{"compound": "InP", "system": "S-for-P substitution (SP), charge +1", "method": "DFT-HSE06", "d_S–In (4 nearest In) [Å]": 2.65, "stretching force constant between sulfur and each of its 4 nearest indium atoms [eV/Å²]": 2.4}